Simulation summary

According to HSE06//r2SCAN+rVV10, a single Ir adatom on clean InAs(110) (remark: the same calculation in r2SCAN+rVV10 missed its lab check on barriers; the adatom is metastable, as it's lower once it enters or rearranges the surface; it may sink or react before it hops; it lies within the top layers, so is no ordinary adatom) has an Ea for hopping along the second-fastest diffusion direction of 1.487 eV.
At the rev-vdW-DF2 level, a single Ta adatom on NH-covered TiN(111) (θ_NH = 1 ML, occupying the next N layer's sites) (remark: the same calculation in r2SCAN+rVV10 missed its lab check on barriers; the adatom is metastable, as it's lower once it enters or rearranges the surface; it may sink or react before it hops; it has partly or wholly broken a bond of the surface; an idealized termination) shows an Ea for hopping along the second-fastest diffusion direction of 1.738 eV.
At the r2SCAN+rVV10 level, a single O adatom on clean GaN(101̄0) (remark: this method missed its lab check on barriers; the search for paths was incomplete) shows an Ea for hopping along the second-fastest diffusion direction of 1.266 eV.
At the HSE06//r2SCAN+rVV10 level, a single Au adatom on Si(100)-(2×1), with one H on each dimer atom (remark: the same calculation in r2SCAN+rVV10 missed its lab check on barriers; it has partly or wholly broken a bond of the surface) shows an Ea for hopping along the second-fastest diffusion direction of 1.216 eV.
At the rev-vdW-DF2 level, a single Cl adatom on bare cubic TaN(100), distorted (remark: the same calculation in r2SCAN+rVV10 missed its lab check on barriers; the saddle is unconfirmed; a soft, vacancy-free slab, unlike the real crystal) shows an Ea for hopping along the second-fastest diffusion direction of 0.498 eV.
At the r2SCAN+rVV10 level, a single Cu adatom on bare rutile TiO2(110) (remark: this method missed its lab check on barriers; the program warned about an electronic state; may depend on the cell and k-mesh; depends on the slab's thickness) shows an Ea for hopping along the second-fastest diffusion direction of 1.320 eV.
At the PBEsol level, a single F adatom on clean AlN(101̄0) (remark: the same calculation in r2SCAN+rVV10 missed its lab check on barriers) shows an Ea for hopping along the second-fastest diffusion direction of 2.834 eV.